DFT results

1. clean C54-TiSi2(001), surface Ti atom (bonded to 8 Si, and to O of the adsorbate; 0.1 Å above the adsorbate-free surface's top heavy atom; one of 2 alike) beside intact adsorbed Si(OEt)4, θ = 0.64 nm⁻²: r²SCAN+rVV10 (remark: the thin slab distorts; the surface is metastable, as it has a lower form) shortest bond length Ti-Si 2.60 Å, longest bond length Ti-Si 2.90 Å, bond length Ti-O (to the adsorbate) 2.03 Å